Simulation summary

r2SCAN + T-matrix and Boltzmann transport run on 3C-SiC (F-43m), W on Si's site, charge +2, no free-carrier scattering, 1e20 defects/cm³ (remark: this method missed its lab check on dopants that give free carriers; the defect's scattering is probably a little low) finished: κ_L (300 K, defect IFC perturbation only) = 347 W m⁻¹ K⁻¹